Simulation summary

1. Hf2 In1 Nb1 [P4/mmm, no. 123]: OFR2 heat of formation -0.17 eV per atom